DFT results

Within r²SCANh, triclinic Ca16La7BeSb8O48 [P1] (remark: the magnetic order is undecided) is found to have a net spin moment of 0.01 μB/atom. orthorhombic Cd4SeS3 [Pmn21] was studied in r²SCAN+rVV10, where its net spin moment equals 0.00 μB/atom. Within r²SCAN, orthorhombic Cs2NiPt3Ge4 [I212121] is found to have a net spin moment of 0.00 μB/atom. orthorhombic CaRh2O4 [Pnma] was studied in HSE, where its net spin moment equals 0.00 μB/atom.